First-principles data

The ligand transfer F* + In(CH3)3 → CH3* + InF(CH3)2, which hands CH3 to a top Si atom (originally bonded to 3 O and 1 F) on α-cristobalite SiO2(101) with 4.9 × 10¹⁴ F atoms per cm² (1.63 nm² supercell) was studied in transition-state theory on ωB97M-V//r²SCAN+rVV10 (remark: r2SCAN+rVV10 missed its lab check on barriers), where its log10 of the rate per empty site in s⁻¹ for gas-phase reactant at 1 Torr crossing the barrier at 150 °C equals -6.8, its log10 of the rate per empty site in s⁻¹ for gas-phase reactant at 1 Torr crossing the barrier at 250 °C equals -5.7, its log10 of the rate per empty site in s⁻¹ for gas-phase reactant at 1 Torr crossing the barrier at 350 °C equals -4.9, its log10 of the surface reaction rate constant in s⁻¹ at 150 °C, from the adsorbed state equals 0.0, its log10 of the surface reaction rate constant in s⁻¹ at 250 °C, from the adsorbed state equals 2.1 and its log10 of the surface reaction rate constant in s⁻¹ at 350 °C, from the adsorbed state equals 3.5. The etch step Cl2(g) → Cl (held as an anion, near the surface but with no covalent bond to it) + Cl (on the site's own Si and its neighbour Si), with the surface's Si-Si (the named bond) parted (the first reaction of Cl2 near the Si-Si dimer bond of (*Ge)(*Si)(*SiCl)SiCl; Ge in place of one of the site's Si neighbours) on (2×1)-reconstructed Si(100) carrying one Cl on every dimer atom (1.18 nm² supercell) was studied in transition-state theory on HSE06-D3(BJ)//r²SCAN+rVV10 (remark: r2SCAN+rVV10 missed its lab check on barriers; another bond may react more easily), where its log10 of the rate per empty site in s⁻¹ for gas-phase reactant at 1 Torr crossing the barrier at 25 °C equals -8.3, its log10 of the rate per empty site in s⁻¹ for gas-phase reactant at 1 Torr crossing the barrier at 250 °C equals -3.7, its log10 of the rate per empty site in s⁻¹ for gas-phase reactant at 1 Torr crossing the barrier at 600 °C equals -1.1, its log10 of the surface reaction rate constant in s⁻¹ at 25 °C, from the adsorbed state equals -1.7 and its log10 of the surface reaction rate constant in s⁻¹ at 250 °C, from the adsorbed state equals 4.0. Within transition-state theory on HSE06-D3(BJ)//r²SCAN+rVV10, the reaction SiH3CH3(g) → SiH2CH3* + H* (dissociative adsorption) at two neighbouring rebonded atoms at a step's foot (bare Ge and bare Ge) on Si(001)-(2×1):H surface with SB steps of the rebonded type, bare only at the reaction site (4.73 nm² supercell) (remark: r2SCAN+rVV10 missed its lab check on barriers) is found to have a base-10 logarithm of the per-site rate (s⁻¹, per free site) of barrier crossing from the gas at 1 Torr and 400 °C of 4.4, a base-10 logarithm of the per-site rate (s⁻¹, per free site) of barrier crossing from the gas at 1 Torr and 600 °C of 3.9, a base-10 logarithm of the per-site rate (s⁻¹, per free site) of barrier crossing from the gas at 1 Torr and 800 °C of 3.7, a base-10 logarithm of the per-site rate (s⁻¹, per free site) of barrier crossing from the gas at 1 Torr and 1000 °C of 3.5, a log10 of the surface reaction rate constant in s⁻¹, starting from the adsorbed state, at 400 °C of 10.6 and a log10 of the surface reaction rate constant in s⁻¹, starting from the adsorbed state, at 600 °C of 11.0.